Calculations on an O atom (neighbours Ga at 1.83 Å (which has 3 O), Ga at 1.88 Å (5 O), Zn at 2.01 Å (4 O); 2.88 Å from the defect) at an O vacancy holding one H (charge 0; as H on metal; the missing O was bonded to 3 Ga; nearest metals Ga at 1.7 Å, Ga at 1.9 Å, Ga at 2.3 Å, Zn at 3.4 Å and Zn at 3.7 Å) in amorphous gallium zinc oxide with an atomic Ga:Zn ratio of 1:2 with DFT (r2SCAN) (remark: not checked against measurements; a learned potential made the glass; it may ionize in a larger cell; this form is never the stable one in HSE06) yield a one-third of the trace of the ¹⁷O hyperfine tensor of -91.0 MHz, a ¹⁷O hyperfine tensor eigenvalue closest to zero of -83.0 MHz, a principal ¹⁷O hyperfine coupling constant of intermediate magnitude of -84.0 MHz and a principal ¹⁷O HFCC (largest in magnitude) of -105 MHz.
With PBEsol ΔSCF on r2SCAN+rVV10 geometries, we obtain for a B atom (in BCl2; bonded to 2 Cl, and to 2 Pt of the surface) of the adsorbed product of the step BCl3 → BCl2* + Cl* on bare Pt(111) slab (adsorbate coverage of 0.94 per nm²) (remark: its lab check passed, but had no case like this; the program warned about the relaxation's electronic state; the product may have lower forms) a binding energy of the B 1s photoemission line (zero at the Fermi level, calibrated using one measured line) of 190.46 eV.
Calculations on strontium on the indium site (Sr_In) in zinc-blende indium phosphide [F-43m] (q = -1, defect density 1×10²⁰ cm⁻³, without phonon-carrier scattering) with r2SCAN + T-matrix and Boltzmann transport (remark: this method missed its lab check on dopants that give free carriers) yield a κ_lat at room temperature with the defects modeled as pure mass disorder of 54.1 W/mK.
Calculations on a Ga atom (with a share of the trapped electrons; neighbours O at 1.90, 1.90 and 1.92 Å; nearest metal Ga at 2.46 Å; 3.9 Å from the defect) at an O vacancy holding one H (charge -1; as H on metal; the missing O was bonded to 2 Ga and 1 Zn; nearest metals Ga at 1.6 Å, Zn at 1.8 Å, Ga at 3.1 Å, Zn at 3.4 Å and Ga at 3.5 Å) in amorphous gallium zinc oxide with an atomic Ga:Zn ratio of 2:1 with LAK on r2SCAN geometries (remark: such values missed their lab check; a learned potential made the glass; metals trap two of the electrons) yield a C_Q(⁷¹Ga) of 19.2 MHz and an electric field gradient asymmetry parameter of 0.86.
With RPBE, we obtain for a Ge dangling bond back-bonded to three Ge atoms near the Al2O3/Ge(001) interface (0.7 Å into the Ge from interface 1, the upper (001) face of Ge against Al2O3, total charge 0, reaction: Ge-H + H′2 → Ge-H′ + HH′) (remark: one path at one site in one model; an end point may not be fully relaxed; more than one step, with one saddle converged; HSE06 and r2SCAN have different tops; not checked against measurements) a TS energy vs. isolated neutral passivated site + H2(g) of 1.26 eV.
With DFT (r2SCAN), we obtain for a complex of carbon on the nitrogen site and carbon on the nitrogen site (C_N–C_N) in cubic boron nitride [F-43m] (most stable geometry for each charge state) (remark: not checked against measurements) a (0/−) defect level above the top of the valence band of 1.12 eV, a shift per unit pressure of the (0/-1) defect level measured from the valence band edge, E_T − E_V of 2 meV/GPa and a linear pressure coefficient of E_CBM − ε(0/-1) of 1 meV/GPa.
Calculations on an O atom (bonded to 3 In and 1 Zn at 2.07 to 2.26 Å) in amorphous In-Zn oxide (In:Zn = 1:3) (defect-free, quenched sample 6) with DFT (r2SCAN) (remark: such values missed their lab check; a learned potential made the glass) yield a C_Q (e²qQ/h) of ¹⁷O of -2.31 MHz and an electric field gradient asymmetry parameter of 0.44.
Calculations on a C atom (in C7H11NZr; bonded to 3 H and N; one of 2 alike) of the adsorbed product of the step O-H* + O-Zr(C5H5)(NMe2)2* → (O)2Zr(C5H5)(NMe2)* + HNMe2 (earlier: ZrCp(NMe2)3 binds at O-H and loses NMe2 as HNMe2) on hydroxylated hexagonal La2O3(0001), with 10.0 OH per nm² (coverage 0.83 per nm²) with HSE06 ΔSCF on r2SCAN+rVV10 geometries (remark: not checked against measurements; one of several forms of this termination; the surface is metastable, as it has a lower form; the product may have lower forms; a little less sure, as it converged slowly) yield a C 1s CLS w.r.t. C coordinated to 3 H and 1 N in the free CpZr(NMe2)3 molecule of -1.75 eV.
With PBEsol ΔSCF on r2SCAN+rVV10 geometries, we obtain for a Ta atom (bonded to 4 N, and to O of the surface) of intact adsorbed Ta(NtBu)(NMe2)3 on hydroxylated α-Al2O3(0001), with 15.3 bridging OH per nm² (coverage 0.73 per nm²) (remark: not checked against measurements; less sure for a transition metal in a compound) a core-level Ta 4f7/2 binding-energy shift (relative to Ta bonded to 4 N in gaseous Ta(NtBu)(NMe2)3) of -0.53 eV.
Calculations on an O atom (bonded to 1 In and 2 Ga; 3.06 Å from the defect) at an O vacancy holding two H (charge 0; as two H on metals; the missing O was bonded to 2 Ga and 1 Zn; nearest metals Ga at 1.8 Å, Ga at 2.4 Å, Zn at 2.6 Å, Ga at 3.0 Å and Ga at 3.6 Å) in amorphous In-Ga-Zn-O (In:Ga:Zn = 1:4:1) with HSE06 on r2SCAN geometries (remark: such values missed their lab check; a learned potential made the glass; includes a lasting rearrangement of the glass) yield a C_Q (e²qQ/h) of ¹⁷O of 5.13 MHz.
With hybrid DFT (HSE06), we obtain for a complex of aluminum on the hafnium site and copper in an interstitial position (Al_Hf–Cu_i) in monoclinic hafnia (charge +3, spin 1/2, about C1 symmetry, nucleus: Hf with 7 O at 2.01 to 2.31 Å, 2.14 Å from the atom with the most spin) a ∫(ρ↑ − ρ↓) dV over the atom's Voronoi cell of -0.013 electrons, a s-projected spin magnetization within the atom's PAW sphere of -0.001 electrons, a N_p↑ − N_p↓ in the atom's PAW sphere of -0.001 electrons and a d-projected spin magnetization within the atom's PAW sphere of -0.012 electrons.
Calculations on an In atom (with a share of the trapped electrons; neighbours O at 2.05, 2.19 and 2.34 Å; nearest metal In at 2.97 Å; 2.4 Å from the defect) at interstitial H (charge -1; as a hydroxyl; nearest metals Zn at 2.2 Å, In at 2.4 Å, In at 2.5 Å, In at 2.7 Å and In at 3.1 Å) in amorphous indium zinc oxide with an atomic In:Zn ratio of 5:1 with DFT (r2SCAN) (remark: not checked against measurements; a learned potential made the glass; the structure isn't a minimum in HSE06; it may ionize in a larger cell; metals trap two of the electrons, and in HSE06 such forms are almost never as stable as charge +1; includes a lasting rearrangement of the glass; without the cell's charged background, about 0.2 eV higher per unit of positive charge; with the core hole its sign may differ) yield a ΔE_B(In 1s, initial state) with respect to the pristine-film In average of 0.40 eV and a defect-induced initial-state shift in the In 1s binding energy of the same atom of 0.43 eV.
With DFT (r2SCAN), we obtain for a complex of germanium on the silicon site and hydrogen in an interstitial position (Ge_Si–H_i) in α-quartz silica (total spin moment of 1 μB in the 0 charge state and 0 μB in the -1 charge state) (remark: it has rearranged away from the named sites; one charge is never the lowest (negative U); such barriers missed their lab check, and real ones can be far lower) an E_b,n (classical, CC diagram, q = 0 before capture) of 0.45 eV, a Marcus barrier for electron capture in charge state 0 of 0.26 eV and a hole capture barrier from Marcus theory (initial charge state -1) of 0.63 eV.
With LAK on r2SCAN geometries, we obtain for a Zn atom (bonded to 4 O; 3.88 Å from the defect) at an O vacancy holding two H (charge 0; as two H on metals; the missing O was bonded to 3 In and 1 Ga; nearest metals Ga at 1.8 Å, In at 2.3 Å, In at 2.4 Å, In at 2.5 Å and In at 3.6 Å) in amorphous In-Ga-Zn oxide (In:Ga:Zn = 10:1:1) (remark: such values missed their lab check; a learned potential made the glass; includes a lasting rearrangement of the glass) a QCC C_Q for Zn-67 of -25.8 MHz.
With binary-encounter-Bethe (BEB) theory on Hartree-Fock orbitals with an ωB97M-V threshold, we obtain for gaseous Zn(NH2)2 (name: diamidozinc) (remark: this method missed its lab check) a peak total electron-impact ionisation cross-section of 8.04 Å².
Calculations on the gas-phase protolysis SiHClI2 + HCl → SiCl2I2 + H2 with ωB97X-D3(BJ) yield a newly formed Si–Cl bond distance in product 1 of 2.03 angstrom, a Si-Cl Mayer BO (bond formed, product 1) of 1.25, a Hirshfeld atomic charge of silicon in product 1 of 0.24 e, a newly formed H–H bond length in the second product of 0.76 angstrom and a MBO of the newly formed H–H bond in the second product of 1.00.
With HISS, we obtain for vanadium on the magnesium site in periclase (magnesium oxide) (total spin moment of 1 μB in the +2 charge state and 2 μB in the +1 charge state) (remark: this method missed its lab check) a (2+/+) defect level above the top of the valence band of 2.00 eV and a (2+/+) defect level below the bottom of the conduction band of 5.81 eV.
Calculations on In/F co-doped SrZrO3 perovskite (1 In replacing Zr and 1 F replacing O per 8 f.u.) (minimum-energy configuration among those sampled, fully optimized, P1 symmetry, a ≤ b ≤ c in pseudocubic notation) with DFT-PBEsol (remark: not checked against measurements; the cell is polar, so this may be a frozen ferroelectric's response; includes local shifts around the defects) yield a polarization estimated from nominal ionic charges of 1.5 μC cm⁻².
Calculations on a surface Ti atom (bonded to 8 Si, and to P of the adsorbate; 0.1 Å below the adsorbate-free surface's top heavy atom) beside intact adsorbed PCl3 on clean (001)-oriented C54 TiSi2 surface (adsorbate coverage of 0.64 per nm²) with r2SCAN+rVV10 (remark: the thin slab distorts; the surface is metastable, as it has a lower form; at best metastable, as a reacted form is lower) yield a shortest Ti-Si bond distance of 2.51 angstrom, a longest Ti-Si bond distance of 2.93 angstrom and a d(Ti–P_ads) of 2.45 angstrom.
With HSE06 on r2SCAN geometries, we obtain for cubic boron arsenide [F-43m] (one-dimensional strain normal to (111), laterally clamped) (remark: not checked against measurements) a uniaxial-strain theoretical strength σ_th (estimated at the strain of the r²SCAN stress peak) of 30.5 GPa.
Calculations on SiH4 adsorbed on Ni/Si-terminated NiSi(111) precovered with 1.9 (EtCp) per nm² (lateral cell area: 1.54 nm²) with optB88-vdW//rev-vdW-DF2 (remark: the same calculation in rev-vdW-DF2 missed its lab check on clean surfaces; an adsorbed state may be short-lived; the clean surface's cell may differ in width) yield an E_ads − E_ads(clean surface), positive if weaker of -0.07 eV.
With PBEsol on HSE06 geometries, we obtain for a complex of aluminum on the tin site and nitrogen on the oxygen site (Al_Sn–N_O) in rutile tin dioxide [P4_2/mnm] (charge -1, spin 1/2, about C2v symmetry, nucleus: Sn with 5 O at 2.07 to 2.09 Å and 1 N at 2.11 Å, 2.11 Å from the atom with the most spin, mean of 2 alike) (remark: the isotropic part lacks core polarization) an isotropic ¹¹⁹Sn hyperfine coupling constant A_iso of 486 MHz and an A_dip(¹¹⁹Sn) (A∥ = A_iso + 2A_dip) of 9.00 MHz.
With RPBE on r2SCAN geometries, we obtain for vacancy-assisted lanthanum migration in orthorhombic molybdenum mononitride [Pnma] (substituting for Mo, with an Mo vacancy partner, cell setting b < c < a) (remark: not checked against measurements; the perfect host can distort, which makes this less sure; a structure wasn't relaxed in its final electronic state) a vacancy–solute binding energy, positive for attraction of 1.52 eV.
Calculations on Al(CH3CH(CH2)CH3)3 adsorbed on Al-terminated RuAl(100) precovered with 1.2 dmbd per nm² (1.61 nm² cell, dmbd: 2,3-dimethylbutadiene) with rev-vdW-DF2 (remark: this method missed its lab check on clean surfaces) yield an adsorption energy, with more negative values meaning stronger binding of -1.09 eV.